With DFT (LDA), we obtain for the (100) AgO$_{2}$Rb surface (No. 63) (9.3 Å thick layer) a computed E$_{g}$ (direct) of 1.027 eV.
Calculations on the (001) surface of Li3Ba2NbN4 (C2/c) (9.6 Å film) with DFT (PBEsol) yield a computed E$_{g}$ (direct) of 1.795 eV.
With hybrid DFT (HSE06), we obtain for S$_{2}$SeTe$_{2}$Zn$_{5}$ (No. 119) a computed E$_{g}$ (direct) of 1.935 eV.
Calculations on the (010) As$_{2}$Ga$_{2}$InSb surface (No. 8) (10.5 Å thick layer) with r2SCAN+D4 yield a computed E$_{g}$ (direct) of 1.213 eV.
Calculations on the (110) surface of BaCuAs (I41md) (7.8 Å film) with HISS yield a computed E$_{g}$ (direct) of 1.277 eV.
Calculations on the (010) Pb$_{4}$SSnTe$_{4}$ surface (No. 8) (4.6 Å thick layer) with HSE03 yield a computed E$_{g}$ (direct) of 1.491 eV.
With DFT (PBEsol), we obtain for the (100) MgRbSb surface (No. 129) (17.0 Å thick layer) a computed E$_{g}$ (direct) of 0.951 eV.
In the lab, bulk Cu2O (Pn-3m) shows a band gap of 2.17 eV (300 K, direct). With HISS, we obtain for a (311)-oriented surface of cuprite (copper(I) oxide) (7.6 Å thick layer) a computed E$_{g}$ (direct) of 1.232 eV.
With rMS-RPBEl, we obtain for H$_{2}$InO$_{5}$P (No. 2) a computed E$_{g}$ (direct) of 4.263 eV.
Calculations on a 2D sheet of S$_{2}$SnZn (No. 8) (1 monolayer) with HSE06+D3 yield a computed E$_{g}$ (direct) of 3.154 eV.
With DFT (PBEsol), we obtain for KBiSTe (R3m) a computed E$_{g}$ (direct) of 1.399 eV.
With hybrid DFT (HSE06), we obtain for the (010) S$_{5}$Sc$_{4}$Se surface (No. 12) (7.4 Å thick layer) a computed E$_{g}$ (direct) of 2.460 eV.
Calculations on the (010) surface of Y4N2S2Se (C2/m) (7.6 Å film) with HISS yield a computed E$_{g}$ (direct) of 2.977 eV.
With hybrid DFT (HSE06), we obtain for the (110) face of Rb2KRhF6 (Fm-3m) (9.4-Å-thick slab) a computed E$_{g}$ (direct) of 4.269 eV.
Calculations on the (110) Br$_{4}$HgPb$_{2}$ surface (No. 12) (12.7 Å thick layer) with HSEsol yield a computed E$_{g}$ (direct) of 2.503 eV.
With DFT (LDA), we obtain for a 2D sheet of Ga$_{2}$SSe (No. 160) (1 monolayer) a computed E$_{g}$ (direct) of 2.387 eV.